Formula	Symmetry	Case	Theory	Result
barium disulfide	No. 71	+2.4% (010) biaxial strain	MACE-MPA-0+D3(BJ) (machine-learned potential)	min. optical phonon freq. at Γ (imag. as negative) 67.28 cm-1
Ge2Si5C	No. 25	-	DFT-r2SCAN	min. optical phonon freq. at Γ (imag. as negative) 102.8 cm-1
Au2Nb	No. 139	-	optB88-vdW	min. optical phonon freq. at Γ (imag. as negative) 125.1 cm-1
In3BP4	No. 25	-	PET-MAD-S 1.6 (machine-learned potential)	min. optical phonon freq. at Γ (imag. as negative) 66.94 cm-1; mean phonon thermal conductivity κ_ph at a temperature of 300 K 11.56 W/(m·K); average lattice thermal conductivity of the isotopically pure crystal at room temperature 11.59 W/(m·K)